First-principles data

freestanding HfO2 membrane with (011) faces and 8 cation layers, derived from the monoclinic P21/c polymorph, with 1 × (O replaced by 2 F) on each face per 37 Å² cell by one-shot HSE06 on r2SCAN+rVV10 orbitals and geometries (remark: not checked against measurements; the k-mesh can miss a band edge) -> VBM depth below the mean vacuum level of the two faces 9.03 eV, electron affinity averaged over both surfaces 3.17 eV, calculated VBM–CBM gap (counting any surface states) 5.86 eV
substrate-free Hf0.5Zr0.5O2 film 8 cation layers thick, cut parallel to the (112) plane of the tetragonal P42/nmc crystal, indexed on a 3.6 × 3.6 × 5.2 Å cell, Hf and Zr in alternate planes, with 1 × (O replaced by 2 F) on each face per 37 Å² cell by one-shot HSE06 on r2SCAN+rVV10 orbitals and geometries (remark: not checked against measurements; the film left that phase as it relaxed, and what it became depends on the search; the k-mesh can miss a band edge) -> VBM depth below the mean vacuum level of the two faces 8.93 eV, electron affinity averaged over both surfaces 3.23 eV, calculated VBM–CBM gap (counting any surface states) 5.70 eV
a free-standing (011) film of 8 cation layers cut from polar orthorhombic (Pca21) ZrO2, polar axis c, with 1 H2O taken up on each face per 38 Å² cell by r2SCAN+rVV10 (remark: the same calculation in HSE06 missed its lab check; it may have no barrier to the lower form; sensitive to the arrangement of H; only metastable; the k-mesh can miss a band edge) -> ionization energy (IE) from the bulk VBM at the face with positive polarization charge 5.93 eV, IP (bulk VBM, P⁻ surface) 7.85 eV